O vacancy in the vicinity of the a-InGaZnO<sub>4</sub>/a-SiO<sub>2</sub> interface (model no. 2) (in the amorphous InGaZnO<sub>4</sub>, 0.5 Å away from interface 2) was studied in r2SCAN meta-GGA (remark: one site in one model; one charge is only metastable; the defect moves or rebonds away from this site; a lower structure may be missing; the same calculation in HSE06 missed its lab check), where its trap energy E<sub>T</sub> − E<sub>V</sub> for the +2/+1 transition, with respect to the a-InGaZnO<sub>4</sub> valence band equals 3.50 eV.